DFT results

Formula & System & Theory & Remark & La–O nearest-neighbour bond length for charge -2 [angstrom] & off-center displacement of La (charge state -2) [angstrom] \\
\hline
trigonal yttrium oxyfluoride & La_Y & r2SCAN meta-GGA & this charge state isn't settled & 2.36 & 0.12 \\